Ca₂Au₆Ge [P3̄m1] by DFT-r2SCAN => 450 nm reflectance 62 %, 550 nm reflectance 70 %, 633 nm reflectance 69 %, 650 nm reflectance 69 %
Ca2Ag4InGa3 [P-4m2] by DFT-r2SCAN => 450 nm reflectance 59 %, 550 nm reflectance 76 %, 633 nm reflectance 77 %, 650 nm reflectance 76 %
La₂ScIr₄Ge₃ [P4̄m2] by DFT-r2SCAN => 450 nm reflectance 46 %, 550 nm reflectance 44 %, 633 nm reflectance 41 %, 650 nm reflectance 40 %
Y2Pt6P [R-3m] by DFT-r2SCAN => 450 nm reflectance 57 %, 550 nm reflectance 59 %, 633 nm reflectance 60 %, 650 nm reflectance 61 %
MgNiIn₄ [I4/mcm] by DFT-r2SCAN => 450 nm reflectance 73 %, 550 nm reflectance 71 %, 633 nm reflectance 70 %, 650 nm reflectance 70 %
NiCoPdS₄ [Imma] by DFT-r2SCAN => 450 nm reflectance 46 %, 550 nm reflectance 50 %, 633 nm reflectance 49 %, 650 nm reflectance 49 %
CuFeS₄ [P2/m] by DFT-r2SCAN => 450 nm reflectance 34 %, 550 nm reflectance 33 %, 633 nm reflectance 35 %, 650 nm reflectance 35 %
LaEuRu₄Si₄ [P4/mmm] by DFT-r2SCAN => 450 nm reflectance 39 %, 550 nm reflectance 47 %, 633 nm reflectance 46 %, 650 nm reflectance 45 %
In₂CrCl₄ [I4/mmm] by r²SCAN+U+rVV10 => 450 nm reflectance 15 %, 550 nm reflectance 15 %, 633 nm reflectance 12 %, 650 nm reflectance 12 %
Mg₂HfSn [P4/mmm] by DFT-r2SCAN => 450 nm reflectance 49 %, 550 nm reflectance 50 %, 633 nm reflectance 51 %, 650 nm reflectance 51 %
Th₃AgC [Cmcm] by DFT-r2SCAN => 450 nm reflectance 58 %, 550 nm reflectance 60 %, 633 nm reflectance 65 %, 650 nm reflectance 66 %
TaPd₂Cu₂ [C2/m] by DFT-r2SCAN => 450 nm reflectance 51 %, 550 nm reflectance 54 %, 633 nm reflectance 55 %, 650 nm reflectance 56 %
Y₈SiTe₄S₃ [R3̄m] by r²SCAN+rVV10 => 450 nm reflectance 29 %, 550 nm reflectance 32 %, 633 nm reflectance 40 %, 650 nm reflectance 42 %
ZrRhGe [P6̄2m] by DFT-r2SCAN => 450 nm reflectance 50 %, 550 nm reflectance 51 %, 633 nm reflectance 50 %, 650 nm reflectance 50 %
CaPdAl5 [P4/mmm] by DFT-r2SCAN => 450 nm reflectance 57 %, 550 nm reflectance 63 %, 633 nm reflectance 63 %, 650 nm reflectance 61 %
Mg₅Au₃Sn [P6₃/mcm] by DFT-r2SCAN => 450 nm reflectance 77 %, 550 nm reflectance 81 %, 633 nm reflectance 83 %, 650 nm reflectance 83 %